orthorhombic Pb3In2ThNa2 [Imm2] by r2SCAN+rVV10 -> net magnetic moment μ 0.00 μB per atom
cubic Li6O5AsCl [F-43m] by r2SCAN meta-GGA -> net magnetic moment μ 0.00 μB per atom